LAK + Landauer transport predicts that the Cl-decorated asymmetric Σ75 (3 4̄ 0)/(2 1̄1 10) grain boundary (52.2°) in bcc Mo (lowest-energy configuration from the search, coverage 2.69 nm⁻²) (remark: the same calculation in r2SCAN missed its lab check on pure metals' clean boundaries; the solute changed the boundary's structure) has an added area-specific resistance vs. the undoped boundary of 0.228 fΩ m², a Sharvin-corrected specific resistance of 1.23 fΩ m², a mean electron reflection probability for incidence from the (3 4̄ 0) grain of 58.6 %, a mean electron reflection probability for incidence from the (2 1̄1 10) grain of 57.9 % and a specific Landauer conductance (per unit area) of 0.4747 ×10¹⁵ S/m².